Calculations on MoAs2 (space group Cmc21) with sX-LDA yield a N(E) within ~0.2 eV of E_F of 0.115 states/eV per atom.